First-principles data

Compound & Space group & System & Theory & Remark & Initial-state La 3d BE shift vs. the perfect crystal (avg. of 2 atoms, 2.4 Å from defect center) [eV] & Al 2p binding energy shift relative to defect-free bulk in the initial-state approximation (single atom 2.7 Å from the defect centre) [eV] & La 3d binding energy shift relative to defect-free bulk in the initial-state approximation (single atom 3.3 Å from the defect centre) [eV] & Al 2p binding energy shift relative to defect-free bulk in the initial-state approximation (single atom 4.2 Å from the defect centre) [eV] & La 3d binding energy shift relative to defect-free bulk in the initial-state approximation (single atom 5.1 Å from the defect centre) [eV] \\
\hline
rhombohedral LaAlO3 & R-3c & Si on Al's site next to interstitial H, charge 0 & r2SCAN meta-GGA & such values missed their lab check, which had only other elements & -0.46 & 0.25 & -0.40 & -0.04 & -0.43 \\